First-principles data

According to HISS, BaY3Ru in P63/mmc has a density of electronic states g(E) within roughly 0.2 eV on either side of the Fermi level of 0.837 states/eV per atom.
At the r2SCAN+rVV10 level, BaSrAl2 in Cmcm shows a density of electronic states g(E) within roughly 0.2 eV on either side of the Fermi level of 0.503 states/eV per atom.